crystal & space group & method & result & measured \\
\hline
PI3 & P63cm, #185 & r2SCAN+rVV10 & density 4.32 g cm⁻³; formation energy with respect to competing phases 5 meV atom⁻¹; E_coh 2.04 eV atom⁻¹ & PI3 (hexagonal, P63): density = 4.18 g/cm³ (X-ray density) \\
TcPaBN & P4/nmm, #129 & r2SCAN meta-GGA & density 11.33 g cm⁻³; formation energy with respect to competing phases 195 meV atom⁻¹; E_coh 6.80 eV atom⁻¹; electronic DOS g(EF) 1.00 per eV per atom & - \\
Na2GeO3 & Cmc21 & r2SCAN meta-GGA & density 3.37 g cm⁻³; formation energy with respect to competing phases -61 meV atom⁻¹; E_coh 4.36 eV atom⁻¹ & density = 3.31 g/cm³ (295 K) \\
ZrNI & R-3m, #166 & r2SCAN+rVV10 & density 6.10 g cm⁻³; formation energy with respect to competing phases 13 meV atom⁻¹; E_coh 5.73 eV atom⁻¹ & ZrNI (FeOCl type, Pmmn): density = 5.31 g/cm³ (X-ray density, X-ray powder diffraction) \\
Rb2CrSe2 & Immm & r2SCAN+rVV10 & density 4.21 g cm⁻³; formation energy with respect to competing phases -8 meV atom⁻¹; E_coh 3.27 eV atom⁻¹ & - \\
Sr7ClF13 & P3 & r2SCAN meta-GGA & density 4.48 g cm⁻³; formation energy with respect to competing phases 40 meV atom⁻¹; E_coh 5.31 eV atom⁻¹ & - \\
Sn2NaKO3 & R32, #155 & r2SCAN meta-GGA & density 4.27 g cm⁻³; E_coh 4.00 eV atom⁻¹ & - \\
SnNaN & P63mc, #186 & r2SCAN meta-GGA & density 4.89 g cm⁻³; formation energy with respect to competing phases 17 meV atom⁻¹; E_coh 3.21 eV atom⁻¹ & - \\
ZnCN2 & I-4m2, #119 & r2SCAN meta-GGA & density 3.37 g cm⁻³; formation energy with respect to competing phases 5 meV atom⁻¹; E_coh 4.81 eV atom⁻¹ & - \\
Co2PrCaO6 & R32, #155 & r2SCAN meta-GGA & density 6.14 g cm⁻³; formation energy with respect to competing phases 41 meV atom⁻¹; electronic DOS g(EF) 0.42 per eV per atom & - \\
ZrThSb2Te2 & Imm2, #44 & r2SCAN+D4 & density 7.84 g cm⁻³; formation energy with respect to competing phases 79 meV atom⁻¹; electronic DOS g(EF) 0.25 per eV per atom & - \\
Lu2S & P-3m1 & DFT (PBEsol) & density 9.34 g cm⁻³; electronic DOS g(EF) 0.85 per eV per atom & - \\
In3Cu3Te4I4 & P-4, #81 & r2SCAN+rVV10 & density 5.55 g cm⁻³; formation energy with respect to competing phases 9 meV atom⁻¹; E_coh 2.98 eV atom⁻¹ & - \\
Sn3Li & Pm-3m, #221 & r2SCAN meta-GGA & density 6.13 g cm⁻³; formation energy with respect to competing phases 110 meV atom⁻¹; E_coh 2.89 eV atom⁻¹; electronic DOS g(EF) 0.49 per eV per atom & - \\
PtY6I10 & P-1, #2 & r2SCAN+rVV10 & density 5.29 g cm⁻³; formation energy with respect to competing phases -12 meV atom⁻¹; E_coh 4.26 eV atom⁻¹ & - \\
NiLiN & P4/mmm, #123 & r2SCAN+rVV10 & density 4.12 g cm⁻³; formation energy with respect to competing phases 150 meV atom⁻¹; E_coh 3.93 eV atom⁻¹; electronic DOS g(EF) 0.33 per eV per atom & - \\
NbSe4 & Pccm, #49 & r2SCAN meta-GGA & density 4.47 g cm⁻³; formation energy with respect to competing phases 60 meV atom⁻¹; E_coh 3.90 eV atom⁻¹; electronic DOS g(EF) 0.23 per eV per atom & - \\
BiSmRa2O6 & Fm-3m, #225 & r2SCAN meta-GGA & density 8.90 g cm⁻³; formation energy with respect to competing phases -111 meV atom⁻¹ & - \\
Al4BaO7 & C2/c, #15 & r2SCAN meta-GGA & density 3.58 g cm⁻³; formation energy with respect to competing phases 16 meV atom⁻¹; E_coh 6.33 eV atom⁻¹ & - \\
Rh4Ni2Nb3B6 & P1, #1 & r2SCAN meta-GGA & density 9.01 g cm⁻³; formation energy with respect to competing phases 53 meV atom⁻¹; E_coh 6.39 eV atom⁻¹; electronic DOS g(EF) 0.23 per eV per atom & - \\
DyCuS2 & R-3m & r2SCAN meta-GGA & density 4.76 g cm⁻³; formation energy with respect to competing phases 93 meV atom⁻¹ & - \\
CaMnNiGe2 & P4/nmm & r2SCAN meta-GGA & density 5.66 g cm⁻³; formation energy with respect to competing phases 5 meV atom⁻¹; E_coh 4.08 eV atom⁻¹; electronic DOS g(EF) 0.41 per eV per atom & - \\
InRbTe2 & I4/mcm, #140 & r2SCAN+rVV10 & density 5.27 g cm⁻³; formation energy with respect to competing phases -85 meV atom⁻¹; E_coh 3.02 eV atom⁻¹ & - \\
Nb2SrRaO7 & Cmc21, #36 & r2SCAN meta-GGA & density 6.16 g cm⁻³; E_coh 6.41 eV atom⁻¹ & - \\
RhNaS2 & R3m, #160 & r2SCAN meta-GGA & density 4.40 g cm⁻³; formation energy with respect to competing phases 25 meV atom⁻¹; E_coh 4.02 eV atom⁻¹ & - \\
LiScS2 & P-3m1 & r2SCAN+rVV10 & density 2.70 g cm⁻³; formation energy with respect to competing phases 29 meV atom⁻¹; E_coh 5.01 eV atom⁻¹ & - \\
RbF·H2O & Pnma, #62 & r2SCAN meta-GGA & density 2.95 g cm⁻³; formation energy with respect to competing phases -12 meV atom⁻¹; E_coh 3.63 eV atom⁻¹ & - \\
Hg3B2O6 & R-3c, #167 & r2SCAN meta-GGA & density 7.77 g cm⁻³; formation energy with respect to competing phases -21 meV atom⁻¹; E_coh 4.22 eV atom⁻¹ & - \\
Al2PdMg6 & P-62m, #189 & r2SCAN meta-GGA & density 2.91 g cm⁻³; formation energy with respect to competing phases 64 meV atom⁻¹; E_coh 2.58 eV atom⁻¹; electronic DOS g(EF) 0.34 per eV per atom & - \\
SrSiP2 & I-42d, #122 & DFT (PBE) & density 3.17 g cm⁻³; formation energy with respect to competing phases 1 meV atom⁻¹; E_coh 3.99 eV atom⁻¹ & - \\
Pt3IrLi4 & P-6m2, #187 & r2SCAN meta-GGA & density 12.39 g cm⁻³; formation energy with respect to competing phases 10 meV atom⁻¹; E_coh 4.35 eV atom⁻¹; electronic DOS g(EF) 0.39 per eV per atom & - \\
AgC4N3 & R-3c & r2SCAN meta-GGA & density 3.04 g cm⁻³; formation energy with respect to competing phases 530 meV atom⁻¹; E_coh 5.44 eV atom⁻¹ & - \\